{"compound": "alpha-cristobalite SiO2", "space_group": "P41212", "system": "(100) surface, 7.5 Å film", "method": "PBEsol", "calculated band gap [eV]": 5.7, "measured": "bulk SiO2 (amorphous, fused silica): band gap = 9.0 eV (298 K)"}
{"compound": "molybdenum monocarbide(10-10) surface", "space_group": "P6_3/mmc, No. 194", "system": "7.5 Å thin film", "method": "PET-OMat-S (machine-learned potential)", "surface energy σ [J/m²]": 2.2}